{"compound": "O2 adsorbed on hydroxylated bixbyite In2O3(111), with 3.4 bridging OH per nm²", "system": "coverage 0.56 per nm², intact", "method": "RPBE-D3//r²SCAN+rVV10", "remark": "not checked against measurements", "adsorption energy, negative when adsorption is favourable [eV]": -0.14}
{"compound": "gas-phase electron-impact dissociative ionization e + Pb(OH)3 → Pb(OH)2⁺ + OH + 2e", "method": "ωB97M-V//ωB97X-D3(BJ)", "remark": "not checked against measurements", "0 K thermochemical limit for the reaction [eV]": 10.39}
{"compound": "amorphous In-Ga-Zn oxide (In:Ga:Zn = 1:4:1)", "system": "Zn atom (bonded to 5 O; 2.82 Å from the defect) at interstitial H (charge +1; as a hydroxyl; nearest metals Ga at 2.3 Å, Zn at 2.5 Å, Ga at 2.5 Å, Ga at 2.5 Å and Zn at 2.8 Å)", "method": "HSE06 on r²SCAN geometries", "remark": "such values missed their lab check; a learned potential made the glass", "⁶⁷Zn NQCC (C_Q) [MHz]": -17.6}
{"compound": "electron-impact ion-pair formation from gas-phase CFCl2I giving CFClI⁺ and Cl⁻", "method": "B2GP-PLYP-D3(BJ)//ωB97X-D3(BJ)", "remark": "not checked against measurements", "0 K thermochemical limit for the reaction [eV]": 7.41}
{"compound": "Ba3Sn5", "space_group": "Cmcm", "system": "structure optimized with r2SCAN, axes chosen so that c > a > b", "method": "LAK + Boltzmann transport with a constant relaxation time", "remark": "the same calculation in r2SCAN missed its lab check on Hall coefficients for a constant mean free path", "low-field Hall coefficient R0 for H ∥ a at T = 295 K [×10⁻¹⁰ m³/C]": 10.2, "ordinary low-field Hall coefficient RH for B ∥ b at 295 K (negative for electrons) [×10⁻¹⁰ m³/C]": 12.8, "weak-field ordinary Hall constant at 295 K for a c-axis field (positive if hole-like) [×10⁻¹⁰ m³/C]": -3.15, "directional mean of the ordinary Hall coefficient for ωcτ ≪ 1 at 295 K (RH < 0 for electrons) [×10⁻¹⁰ m³/C]": 6.63}
{"compound": "amorphous HfO2 with 6.7 OH per nm²", "system": "reaction O-H* + HfCp(NMe2)3 → O-Hf(C5H5)(NMe2)2* + HNMe2 (HfCp(NMe2)3 = (cyclopentadienyl)tris(dimethylamido)hafnium) at a full inhibitor layer of bis(dimethylamino)dimethylsilane (bound by SiMe2(NMe2)2 + H* → SiC4H12N* + C2H7N; 1.7 per nm²), less one molecule per cell,, 1.19 nm² cell", "method": "rev-vdW-DF2//r²SCAN+rVV10", "remark": "not checked against measurements; from a constrained structure, not a true saddle; one patch of a glass that a learned potential made", "saddle-point energy relative to the isolated reactants [eV]": -0.65, "activation barrier from the adsorbed state [eV]": 0.60, "increase in TS energy caused by the inhibitor, relative to the uninhibited surface, each at its best site [eV]": 0.75}
{"compound": "the gas-phase reaction HfCpCl3 + SiH3NHSiH3 → Hf(N(SiH3)2)CpCl2 + HCl", "system": "second reactant: a molecular model of an imide bridge; surface modeled: silicon nitride", "method": "transition-state theory with Eckart tunneling on r²SCAN-D4//ωB97X-D3(BJ)", "remark": "not checked against measurements", "common logarithm of the high-pressure limiting rate coefficient in cm³ molecule⁻¹ s⁻¹ at 100 °C": -26.5, "common logarithm of the high-pressure limiting rate coefficient in cm³ molecule⁻¹ s⁻¹ at 200 °C": -24.4, "common logarithm of the high-pressure limiting rate coefficient in cm³ molecule⁻¹ s⁻¹ at 300 °C": -23.0, "common logarithm of the high-pressure limiting rate coefficient in cm³ molecule⁻¹ s⁻¹ at 400 °C": -22.0}
{"compound": "a single Co adatom on Ni(111)", "method": "transition-state theory on RPBE", "remark": "the same calculation in r2SCAN+rVV10 missed its lab check on barriers", "site-to-site jump frequency per path along the easiest direction at 25 °C [s⁻¹]": 5.3e+10, "site-to-site jump frequency per path along the easiest direction at 100 °C [s⁻¹]": 1.1e+11}
{"compound": "gaseous Al(OMe)3⁻", "system": "doublet, anion of: trimethoxoaluminium", "method": "ωB97X-D3(BJ)", "remark": "the ion is at best metastable", "ZPVE [eV]": 3.378}
{"compound": "gas-phase dissociative electron attachment e⁻ + HfF2(NMe2)2 → HfF(NMe2)2 + F⁻", "method": "r²SCAN-D4//ωB97X-D3(BJ)", "remark": "not checked against measurements", "0 K thermochemical limit for the reaction [eV]": 3.62}
{"compound": "pristine W(110)", "system": "C atom (in C8H10O2Ru; bonded to O and Ru, and to 2 W of the surface) of the adsorbed product of the step Ru(dmbd)(CO)3 → Ru(dmbd)(CO)2* + CO* (dmbd = 2,3-dimethylbutadiene), adsorbate coverage of 0.88 per nm²", "method": "r²SCAN ΔSCF on r²SCAN+rVV10 geometries", "remark": "not checked against measurements; the product may have lower forms", "shift in carbon 1s binding energy, after adding the work function of the surface without adsorbates, from that of carbon bonded to oxygen and ruthenium in Ru(dmbd)(CO)3 vapor [eV]": -3.11, "initial-state part of the C 1s shift (relative to C bonded to O and Ru in gaseous Ru(dmbd)(CO)3, after adding the adsorbate-free surface's work function) [eV]": 0.11, "final-state (screening) part of the C 1s shift (relative to C bonded to O and Ru in gaseous Ru(dmbd)(CO)3, after adding the adsorbate-free surface's work function) [eV]": -3.22}
{"compound": "the Σ3 (110)/(114)[1-10] asymmetric tilt grain boundary in bcc Fe", "method": "DFT-PBEsol", "remark": "the same calculation in r2SCAN missed its lab check; a lower structure may exist; the boundary has opposed moments", "GB energy [J m⁻²]": 1.683}